First-principles data

C5H8O3S2 (space group P21/c, #14) by HSE06+D3 -> shortest bond length from C to its first coordination sphere 1.089 Å, longest C–X distance (X = first-shell neighbor) 1.323 Å
C5FeO5 (space group C2/c, #15) by HSE06+D3 -> shortest bond length from C to its first coordination sphere 1.141 Å, longest C–X distance (X = first-shell neighbor) 1.146 Å
C2H6Se6 (space group P21/c) by r2SCAN+D3(BJ) -> shortest bond length from C to its first coordination sphere 1.450 Å, longest C–X distance (X = first-shell neighbor) 1.450 Å
Ge5C7 (space group Cm, #8) by DFT-r2SCAN -> shortest bond length from C to its first coordination sphere 1.584 Å, longest C–X distance (X = first-shell neighbor) 1.999 Å
W6Si3C2N (space group P2, #3) by DFT-r2SCAN -> shortest bond length from C to its first coordination sphere 2.171 Å, longest C–X distance (X = first-shell neighbor) 2.191 Å
C12O12Ru4S4 (space group I-43m, #217), at a pressure of 4.5 GPa by r2SCAN+rVV10 (remark: doubtful) -> shortest bond length from C to its first coordination sphere 1.139 Å, longest C–X distance (X = first-shell neighbor) 1.139 Å
C8H12 (space group C2/c) by r2SCAN+D3(BJ) -> shortest bond length from C to its first coordination sphere 1.082 Å, longest C–X distance (X = first-shell neighbor) 1.532 Å